Simulation summary

## Sr2AgIn3 (space group Cm)
DFT (r2SCAN) results
interband ε2 at 0.5 eV: 27
interband ε2 at 0.75 eV: 33
interband ε2 at 1 eV: 27
interband ε2 at 1.25 eV: 23
interband ε2 at 1.5 eV: 25
interband ε2 at 2 eV: 23